GeBiSbTe4 in R3m, no. 160, 2D form, 1 layer | DFT (LDA) | conduction band minimum below the vacuum level: 4.3 eV
In2GaAs2Sb in Imm2, no. 44, (010) facet, 12.9 Å film | DFT-PBEsol | conduction band minimum below the vacuum level: 4.0 eV
SnPb2S3 in Immm, no. 71, (010) facet, 8.8 Å film | DFT (LDA) | conduction band minimum below the vacuum level: 3.8 eV
YScInN3 in I4mm, no. 107, (110) facet, 4.7 Å film | DFT (LDA) | conduction band minimum below the vacuum level: 3.4 eV
Cu2SO4 in Fddd, sheet, 3 layers | r²SCAN+D4 | conduction band minimum below the vacuum level: 3.4 eV
InGaNAs in P3m1, no. 156, (11-20) facet, 3.8 Å film | revPBE | conduction band minimum below the vacuum level: 3.5 eV
Sb6SSe4Te4 in Cm, no. 8, 2D form, 2 layers | HSE06@PBE (remark: doubtful) | conduction band minimum below the vacuum level: 4.7 eV
BaS2 in C2/c, no. 15, (010) facet, 9.6 Å film | DFT-PBE | conduction band minimum below the vacuum level: 2.7 eV
zinc-blende Si0.5Ge0.5, (110) facet, 13.8 Å film, hydrogen-capped | DFT-PBE | conduction band minimum below the vacuum level: 3.4 eV
chalcopyrite MgSiN2 in I-42d, no. 122, (110) facet, 6.5 Å film | DFT-PBE | conduction band minimum below the vacuum level: 2.9 eV
2H-GaCuO2 in P63/mmc, (10-10) surface, 7.9 Å film | HSE06+D3(BJ) | conduction band minimum below the vacuum level: 3.9 eV
PbCdSeTe in R3m, no. 160, (11-20) facet, 8.7 Å film | revTPSS | conduction band minimum below the vacuum level: 3.4 eV
Ge2BiSbTe5 in Cm, no. 8, (010) facet, 9.2 Å film | DFT-PBE | conduction band minimum below the vacuum level: 4.5 eV
cubic InN, (110) facet, 5.4 Å film | TPSS | conduction band minimum below the vacuum level: 4.4 eV; vs experiment: InN (P63mc): electron affinity = 5.8 eV (approximate)
K2PdCl6 in Fm-3m, no. 225, (111) facet, 17.2 Å film | DFT-r2SCAN | conduction band minimum below the vacuum level: 5.7 eV
TaVO5 in P21/m, no. 11, (010) facet, 5.6 Å film | DFT-PBE (remark: doubtful: the cells may differ in a second way, such as a distortion that only some of them made, so their differences needn't come from the stated change) | conduction band minimum below the vacuum level: 4.8 eV